r²SCAN predicts that Sc3CuGa2AlGe2 (space group Amm2) has a density of 5.497 g/cm³, a mean distance to the nearest neighbour of 2.601 Å, a lattice constant a of 3.937 Å, a lattice constant b of 11.80 Å, a lattice constant c of 6.633 Å and a mean distance from the Cu site to its 9 nearest neighbours of 2.592 Å.
r²SCAN predicts that TiSe2 (space group Pbcn) (-0.8% biaxial strain in the (001) plane) (remark: without LO-TO splitting) has a top optical phonon of 321 cm⁻¹.
PET-MAD-S 1.6 (machine-learned potential) predicts that BaMgAu2In2 (space group P-3m1) (remark: without LO-TO splitting) has a top optical phonon of 191 cm⁻¹.
GGA-PBEsol predicts that Ge4TeSe3 (space group R3m) has a density of 5.833 g/cm³, a mean distance to the nearest neighbour of 2.667 Å, a lattice constant a of 7.977 Å, a lattice constant c of 10.15 Å, a mean distance from Te to its 6 nearest neighbours of 2.871 Å and a mean distance from Se to its 6 nearest neighbours of 2.867 Å.
HSE predicts that In2GaTe3 (space group P-3m1) (remark: doubtful: it includes the strain energy of another functional's geometry) has an energy of formation of -0.30 eV per atom.
HSE gives Ca2MgN2 (space group C2/m) a calculated smallest direct gap of 1.172 eV.
LDA (VWN) predicts that rutile SnO2 ((100) plane strained biaxially by -1%) has a calculated band gap of 1.01 eV. In the lab, SnO2 (P42/mnm) shows a band gap of 3.5 eV (n-type electrode).
r²SCAN predicts that BaNiZnAl2 (space group I4mm) has an energy of formation of -0.24 eV per atom.
LDA gives Cu2ZrP2 (space group P-3m1) (+4.5% [0001] uniaxial strain) a lowest optical phonon at the zone centre (negative if imaginary) of 112.8 cm⁻¹.
GGA-PBEsol predicts that Li2La4Pd3Pt3 (space group I4/mmm) has a volume of 20.4 Å³ per atom.
LDA gives CuInSb (space group Fmmm) a density of states within about 0.2 eV of the Fermi level of 0.375 states/eV per atom.
vdW-DF-cx gives MgPd5 (space group Cmmm) (at p = 1.5 GPa) a density of states within about 0.2 eV of the Fermi level of 1.011 states/eV per atom.